Simulation summary

corundum (alumina), Ir on the Al site, charge +2, spin 1, about C1 symmetry, nucleus: O with 3 Al at 1.88 to 2.04 Å and 1 Ir at 1.95 Å, 1.95 Å from the atom with the most spin / HSE / ¹⁷O HFC principal value A_ii (lowest in magnitude): 2.64 MHz / oxygen-17 hyperfine interaction tensor eigenvalue with the middle absolute value: 4.06 MHz / oxygen-17 hyperfine interaction tensor eigenvalue farthest from zero: -18.9 MHz / core-polarisation term of the isotropic ¹⁷O HFCC: 5.18 MHz
m-hafnium oxide, pair made of Sc on the Hf site and F on the O site, charge +1, spin 1/2, on the O site with 3 Hf at a mean 2.08 Å, about C1 symmetry, nucleus: O with 1 Sc at 2.16 Å and 2 Hf at 2.17 to 2.23 Å, with the most spin / HSE / ¹⁷O HFC principal value A_ii (lowest in magnitude): 77.5 MHz / oxygen-17 hyperfine interaction tensor eigenvalue with the middle absolute value: 78.1 MHz / oxygen-17 hyperfine interaction tensor eigenvalue farthest from zero: -287 MHz / core-polarisation term of the isotropic ¹⁷O HFCC: 103 MHz